{"formula": "gas-phase conversion of SiCl(CH₃)₃ to Si(CH₃)₃(OCH₂CH₃) via protonolysis by CH₃CH₂OH with release of HCl", "xc": "transition-state theory with Eckart tunneling on ωB97M-V//ωB97X-D3(BJ)", "remark": "this method missed its lab check on rates", "log₁₀ of the second-order rate constant (cm³ molecule⁻¹ s⁻¹) in the infinite-pressure limit at 100 °C": -27.9, "log₁₀ of the second-order rate constant (cm³ molecule⁻¹ s⁻¹) in the infinite-pressure limit at 200 °C": -25.2, "log₁₀ of the second-order rate constant (cm³ molecule⁻¹ s⁻¹) in the infinite-pressure limit at 300 °C": -23.5, "log₁₀ of the second-order rate constant (cm³ molecule⁻¹ s⁻¹) in the infinite-pressure limit at 400 °C": -22.2}
{"formula": "Ga₂O₃(010) (β phase, bare surface)", "case": "top Ga atom (originally bonded to 3 O) carrying 3 Cl and 2 NMe3 (the surface has 3 H on its O atoms), surface unit cell of 1.37 nm²", "xc": "r²SCAN+rVV10", "remark": "a state may be metastable; the surface is metastable, as it has a lower form", "Bader atomic charge of Ga [e]": 1.75, "total Bader charge of the ligands [e]": -1.58, "outward displacement Δz of the gallium atom [Å]": 2.67, "d_min(Ga–surface) [Å]": 1.92, "residual coordination number of the Ga atom to the surface": 1}
{"formula": "Cl-covered GaN(0001), θ = 0.75 per top Ga atom", "case": "one impact of a neutral 25 eV Ar atom, 0° incidence, aimed 0.1 Å from the midpoint of the widest opening between the uppermost atoms, line of flight 0.89 Å from a Ga atom lying 0.1 Å beneath the top and 0.96 Å from a N atom lying 0.7 Å beneath the top, T_slab = 0 K", "xc": "r²SCAN molecular dynamics", "remark": "one trajectory, not a mean", "maximum depth d_max of Ar below the topmost host atom (negative above it) [Å]": -0.71, "distance of closest approach between the projectile and any Cl atom [Å]": 2.29, "distance of closest approach between the projectile and any Ga atom [Å]": 1.63, "distance of closest approach between the projectile and any N atom [Å]": 1.97, "maximum recoil energy E_r,max of N slab atoms [eV]": 1.41, "maximum recoil energy E_r,max of Ga slab atoms [eV]": 5.81}
{"formula": "monoclinic HfO₂", "sg": "P2₁/c", "case": "nitrogen-calcium pair (N(O)–Ca(Hf)), charge 0, spin 1/2, on the O site with 3 Hf at a mean 2.08 Å, about C1 symmetry, nucleus: Hf with 6 O at 2.05 to 2.25 Å and 1 N at 2.40 Å, 2.4 Å from the atom with the most spin", "xc": "DD-PBE0 on HSE06 geometries", "Voronoi atomic spin population ρ [electrons]": 0.005}
{"formula": "Al(N(CH₃)₂)2(acac)* → Al(N(CH₃)₂)2* + acac* on the Al/Ru-terminated RuAl(110) surface", "case": "acac: acetylacetonate", "xc": "optB88-vdW//rev-vdW-DF2", "remark": "the same calculation in rev-vdW-DF2 missed its lab check", "E_TS − E_IS, with the adsorbed reactant as initial state [eV]": 0.70, "transition-state energy referenced to the vapour-phase reactant [eV]": -2.17}
{"formula": "antiferroelectric ZrPbO₃", "case": "germanium at the lead position, lattice site 4g, 4 bonds to O averaging 2.50 Å, μ = μ(pure element) for each exchanged species", "xc": "r²SCAN with HSE06 band edges", "remark": "not checked against measurements", "defect formation energy at mid-gap [eV]": 0.49, "stable charge state q at midgap E_F [e]": 0.00}
{"formula": "isolated N adatom on Rh(110)", "xc": "transition-state theory on PBEsol", "remark": "the same calculation in r2SCAN+rVV10 missed its lab check on barriers", "Γ_hop per path in the easiest direction at 25 °C [s⁻¹]": 11000, "Γ_hop per path in the easiest direction at 100 °C [s⁻¹]": 720000, "Γ_hop per path in the easiest direction at 250 °C [s⁻¹]": 8.7e+07, "Γ_hop per path in the easiest direction at 400 °C [s⁻¹]": 1.2e+09}
{"formula": "amorphous indium gallium zinc oxide with an atomic ratio of In:Ga:Zn = 1:3:6", "case": "Ga atom (bonded to 5 O; 3.46 Å from the defect) at an O vacancy holding one H (charge +1; as H on metal; the missing O was bonded to 4 Zn; nearest metals Zn at 1.8 Å, Zn at 2.1 Å, Zn at 2.7 Å, Zn at 2.8 Å and Ga at 3.5 Å)", "xc": "HSE06 on r²SCAN geometries", "remark": "such values missed their lab check; a learned potential made the glass", "nuclear quadrupole coupling constant C_Q of ⁷¹Ga [MHz]": 8.7}